First-principles data

AlNbO4 (I41md), +2.25% shear strain between [001] and [100] by HSE06 hybrid DFT → average nearest-neighbor distance 1.886 Å, shortest Nb nearest-neighbour distance 1.901 Å, distance from Nb to its farthest first-shell neighbor 2.087 Å
tetragonal AlNi2AgO4 (I-42m), biaxially strained by +2.4% in the (110) plane, cell otherwise fixed by r2SCAN meta-GGA → average nearest-neighbor distance 1.896 Å, shortest Ag nearest-neighbour distance 2.351 Å, distance from Ag to its farthest first-shell neighbor 2.370 Å
cubic tetracobalt nitride (Co4N) (Pm-3m), biaxially strained by +2.4% in the (001) plane, cell otherwise fixed by r2SCAN meta-GGA → average nearest-neighbor distance 2.030 Å, shortest Co nearest-neighbour distance 1.852 Å, distance from Co to its farthest first-shell neighbor 2.682 Å
orthorhombic ordered K0.75Rb0.25Br (Cmmm), lattice parameters set to K3RbCl4 values by r2SCAN meta-GGA → average nearest-neighbor distance 3.159 Å, average Br-site bond length (6 nearest neighbors) 3.189 Å